{"compound": "Si₃Ge (P-4m2 phase) in which phosphorus substitutes for 0.694% of the silicon (2.5×10²⁰ P atoms per cubic centimeter)", "system": "ordered alloy, periodic array of neutral dopants, site beside 4 Si, at the undoped r2SCAN lattice, site symmetry -42m, no spin-orbit coupling", "method": "TASK on r2SCAN geometries", "remark": "not checked against measurements; another form is close in energy, and other methods may prefer it", "dopant scattering potential for electrons (rms matrix element times cell volume, between states 0.38 Å⁻¹ apart and 0.18 eV from the band edge) [eV Å³]": 6}
{"compound": "Ti-doped In₂O₃ (Ia-3, 9.5×10²⁰ cm⁻³, 3.12% of In sites substituted)", "system": "periodic array of neutral dopants, site beside 6 O, at the undoped r2SCAN lattice, site symmetry 2, no spin-orbit coupling", "method": "LAK on r2SCAN geometries", "remark": "not checked against measurements; another form is close in energy, and other methods may prefer it", "dopant scattering potential for electrons (rms matrix element times cell volume, between states 0.62 Å⁻¹ apart and 1.21 eV from the band edge) [eV Å³]": 47}
{"compound": "heavily Sb-doped 4H-SiC (P6_3mc) with 2.78% substitution on the C sublattice (1.3×10²¹ cm⁻³)", "system": "periodic array of neutral dopants, site beside 4 Si (hexagonal), at the undoped r2SCAN lattice, site symmetry 3m, no spin-orbit coupling", "method": "HSE06 on r2SCAN geometries", "remark": "not checked against measurements; another form is close in energy, and other methods may prefer it", "dopant scattering potential for electrons (rms matrix element times cell volume, between states 0.79 Å⁻¹ apart and 0.40 eV from the band edge) [eV Å³]": 100}
{"compound": "ZnO:B (P63mc, [B] = 1.2×10²¹ cm⁻³, 2.78% of Zn sites)", "system": "periodic array of neutral dopants, at the undoped r2SCAN lattice, no spin-orbit coupling", "method": "LAK on r2SCAN geometries", "remark": "not checked against measurements", "dopant scattering potential for electrons (rms matrix element times cell volume, between states 0.60 Å⁻¹ apart and 1.05 eV from the band edge) [eV Å³]": 50}
{"compound": "β-Ga2O3 (C2/m) with Sc on 4.17% of the Ga sites (1.6×10²¹ cm⁻³)", "system": "periodic array of neutral dopants, site beside 6 O, at the undoped r2SCAN lattice, site symmetry m, no spin-orbit coupling", "method": "r²SCAN", "remark": "not checked against measurements", "dopant scattering potential for electrons (rms matrix element times cell volume, between states 0.67 Å⁻¹ apart and 1.21 eV from the band edge) [eV Å³]": 44}
{"compound": "ZnO:La (P63mc, [La] = 2.6×10²¹ cm⁻³, 6.25% of Zn sites)", "system": "periodic array of neutral dopants, at the undoped r2SCAN lattice, no spin-orbit coupling", "method": "TASK on r2SCAN geometries", "remark": "not checked against measurements", "dopant scattering potential for electrons (rms matrix element times cell volume, between states 0.60 Å⁻¹ apart and 1.05 eV from the band edge) [eV Å³]": 66}
{"compound": "Ga-site-doped InGaZnO₄ (R3m, Hf/(Hf + Ga) = 4 at.%, N_Hf = 4.9×10²⁰ cm⁻³)", "system": "crystal with Ga and Zn in separate layers, periodic array of neutral dopants, at the undoped r2SCAN lattice, no spin-orbit coupling", "method": "r²SCAN", "remark": "not checked against measurements", "dopant scattering potential for electrons (rms matrix element times cell volume, between states 0.50 Å⁻¹ apart and 0.80 eV from the band edge) [eV Å³]": 8}
{"compound": "InGaZnO₄ (R3m) containing 3.1×10²¹ cm⁻³ of Hf_Ga defects (25% of Ga sites)", "system": "crystal with Ga and Zn in separate layers, periodic array of neutral dopants, at the undoped r2SCAN lattice, no spin-orbit coupling", "method": "LAK on r2SCAN geometries", "remark": "not checked against measurements", "dopant scattering potential for electrons (rms matrix element times cell volume, between states 1.12 Å⁻¹ apart and 2.69 eV from the band edge) [eV Å³]": 55}
{"compound": "heavily Ge-doped 4H-SiC (P6_3mc) with 6.25% substitution on the Si sublattice (3.0×10²¹ cm⁻³)", "system": "periodic array of neutral dopants, site beside 4 C (hexagonal), at the undoped r2SCAN lattice, site symmetry 3m, no spin-orbit coupling", "method": "LAK on r2SCAN geometries", "remark": "not checked against measurements; another form is close in energy, and other methods may prefer it", "dopant scattering potential for electrons (rms matrix element times cell volume, between states 1.18 Å⁻¹ apart and 0.00 eV from the band edge) [eV Å³]": 11}
{"compound": "hexagonal GaN (P63mc) in which Te substitutes for 1.39% of the N (dopant concentration 6.1×10²⁰ cm⁻³)", "system": "periodic array of neutral dopants, at the undoped r2SCAN lattice, no spin-orbit coupling", "method": "r²SCAN", "remark": "not checked against measurements", "dopant scattering potential for electrons (rms matrix element times cell volume, between states 0.40 Å⁻¹ apart and 0.65 eV from the band edge) [eV Å³]": 100}
{"compound": "4H-SiC:Sb (P63mc, 1.56% of Si sites, [Sb] = 7.6×10²⁰ cm⁻³)", "system": "periodic array of neutral dopants, site beside 4 C (hexagonal), at the undoped r2SCAN lattice, site symmetry 3m, no spin-orbit coupling", "method": "LAK on r2SCAN geometries", "remark": "not checked against measurements; another form is close in energy, and other methods may prefer it", "dopant scattering potential for electrons (rms matrix element times cell volume, between states 1.18 Å⁻¹ apart and 0.00 eV from the band edge) [eV Å³]": 2}
{"compound": "1.5×10²¹ cm⁻³ Bi-doped Si₃Ge (P-4m2 host, Ge-site dopant fraction 12.5%)", "system": "ordered alloy, periodic array of neutral dopants, at the undoped r2SCAN lattice, no spin-orbit coupling", "method": "LAK on r2SCAN geometries", "remark": "not checked against measurements", "dopant scattering potential for electrons (rms matrix element times cell volume, between states 1.14 Å⁻¹ apart and 0.20 eV from the band edge) [eV Å³]": 120}
{"compound": "bulk Ge (Fd-3m) containing P_Ge defects at a site fraction of 0.463% (2.0×10²⁰ cm⁻³)", "system": "periodic array of neutral dopants, at the undoped r2SCAN lattice, no spin-orbit coupling, conduction band edge taken at L", "method": "TASK on r2SCAN geometries", "remark": "not checked against measurements", "dopant scattering potential for electrons (rms matrix element times cell volume, between states 1.11 Å⁻¹ apart and 0.03 eV from the band edge) [eV Å³]": 74}
{"compound": "In-site-doped InGaZnO₄ (R3m, Ge/(Ge + In) = 6.25 at.%, N_Ge = 7.7×10²⁰ cm⁻³)", "system": "crystal with Ga and Zn in separate layers, periodic array of neutral dopants, at the undoped r2SCAN lattice, no spin-orbit coupling", "method": "TASK on r2SCAN geometries", "remark": "not checked against measurements", "dopant scattering potential for electrons (rms matrix element times cell volume, between states 0.60 Å⁻¹ apart and 1.09 eV from the band edge) [eV Å³]": 49}
{"compound": "SiGe (F-43m) with Pb replacing 3.12% of the Si atoms (7.3×10²⁰ cm⁻³)", "system": "ordered alloy, periodic array of neutral dopants, at the undoped r2SCAN lattice, no spin-orbit coupling", "method": "LAK on r2SCAN geometries", "remark": "not checked against measurements", "dopant scattering potential for electrons (rms matrix element times cell volume, between states 0.57 Å⁻¹ apart and 0.04 eV from the band edge) [eV Å³]": 44}
{"compound": "heavily tin-doped 3C-SiC (F-43m, doping concentration 1.8×10²¹ cm⁻³, 3.7% C-site substitution)", "system": "periodic array of neutral dopants, at the undoped r2SCAN lattice, no spin-orbit coupling", "method": "HSE06 on r2SCAN geometries", "remark": "not checked against measurements", "dopant scattering potential for electrons (rms matrix element times cell volume, between states 0.96 Å⁻¹ apart and 0.89 eV from the band edge) [eV Å³]": 98}